{"compound": "ZnMnFe4O8", "space_group": "F-43m", "method": "r²SCAN+U", "calculated least direct gap [eV]": 1.33}
{"compound": "K5Li3Ti8O8(AsO4)8", "space_group": "P1", "method": "r²SCANh", "calculated least direct gap [eV]": 4.61, "calculated band gap with spin-orbit coupling [eV]": 4.61, "density [g/cm³]": 3.32, "energy above competing phases [meV/atom]": 15}
{"compound": "LiNbO3-type ZnSnO3", "space_group": "R3c", "experiment": "band gap 3.4 eV", "method": "HSE06", "calculated least direct gap [eV]": 3.13, "calculated band gap with spin-orbit coupling [eV]": 3.12}
{"compound": "Li2MgHfS4", "space_group": "I-4m2", "method": "HSE06", "calculated least direct gap [eV]": 1.74}
{"compound": "zinc-blende InP", "space_group": "F-43m", "experiment": "band gap 1.35 eV (sphalerite, at Γ)", "method": "HSE06", "calculated least direct gap [eV]": 1.42}
{"compound": "Cu2TiSe3", "space_group": "C2/m", "method": "HSE06", "calculated least direct gap [eV]": 1.19, "calculated band gap with spin-orbit coupling [eV]": 0.94, "density [g/cm³]": 5.79, "energy above competing phases [meV/atom]": 22}
{"compound": "beta-AgGaO2", "experiment": "band gap 2.18 eV (β, cristobalite structure)", "method": "HSE06", "calculated least direct gap [eV]": 1.94}
{"compound": "AgIn2AsTe2", "space_group": "Cc", "method": "HSE06+D3", "calculated least direct gap [eV]": 0.76, "calculated band gap with spin-orbit coupling [eV]": 0.57, "density [g/cm³]": 6.03, "energy above competing phases [meV/atom]": 37}
{"compound": "Rb2TiCl4F2", "space_group": "C2/m", "method": "r²SCANh", "calculated least direct gap [eV]": 3.36, "calculated band gap with spin-orbit coupling [eV]": 3.31, "density [g/cm³]": 2.84, "energy above competing phases [meV/atom]": 10}
{"compound": "SrBi2O4", "space_group": "C2/m", "method": "HSE06", "calculated least direct gap [eV]": 3.84}
{"compound": "SbS2", "space_group": "P21", "method": "HSE06", "calculated least direct gap [eV]": 1.81}
{"compound": "PtSiSb", "space_group": "Pbca", "method": "HSE06+D3", "calculated least direct gap [eV]": 0.64, "density [g/cm³]": 10.37, "energy above competing phases [meV/atom]": -30}